First-principles data

AlI<sub>3</sub>_ads on copper (111); rev-vdW-DF2; shortest bond from adsorbate Al to surface Cu: 2.49 Å; shortest bond from adsorbate I to surface Cu: 2.76 Å; longest Al-I bond length within the adsorbate: 2.98 Å
AlH<sub>2</sub>I adsorbed on the Al-terminated θ-CuAl<sub>2</sub>(001) surface; rev-vdW-DF2; shortest bond from adsorbate Al to surface Cu: 2.52 Å; shortest bond from adsorbate Al to surface Al: 2.65 Å; shortest bond from adsorbate H to surface Al: 1.76 Å; shortest bond from adsorbate I to surface Al: 2.88 Å; longest Al-H bond length within the adsorbate: 1.78 Å; Al-I bond length within the adsorbate: 2.75 Å